compound  space group  system  functional  result
V3W5  P4/mmm  (110) surface, 10.9 Å film  DFT-PBEsol  specific surface energy 3.37 J m⁻²
AsP3  Cm  Sb(As) defect, 1 in 12  HSEsol  computed E_gap (HOMO-LUMO) 0.107 eV